Computed values

Calculations on the (001) surface of PN9S [P2_1/c] with r²SCAN+rVV10 yield an E_surf of 0.1 J m-2.
Calculations on the (101) surface of FeBeB [Pnma] (slab: large) with the study of adsorption in BEEF-vdW (on RPBE's structures) yield a BEEF-vdW error estimate for E_ads(H) of 0.11 eV.
Calculations on Ag2BeSiSe4 [Pc] with DFT (r2SCAN) yield an enthalpy of formation of -0.5 eV atom⁻¹.
Calculations on the (130) surface of Zr3BN [Cmcm] with DFT (r2SCAN) yield a work function Φ of 3.6 eV.
Calculations on AgHg2AlSe4 [I-42m] with r²SCAN+rVV10 yield a cell volume per atom of 27 Å³/atom.
Calculations on BiSc6Se4 [Cmcm] with r²SCAN+rVV10 yield an enthalpy of formation of -1.5 eV atom⁻¹.
With r²SCAN+rVV10, we obtain for La2GaSb4 [P-4m2] (remark: another defect is cheaper) a minimum anti-site pair energy of 1.97 eV.
With DFT (r2SCAN), we obtain for Sc2Ni3P4 [Cmce] a mass density of 5.35 g/cm³, an E_hull (compound itself excluded from the hull) of 168 meV per atom, a crystal binding energy relative to isolated atoms of 4.84 eV atom⁻¹ and a DOS at EF of 0.50 per eV per atom.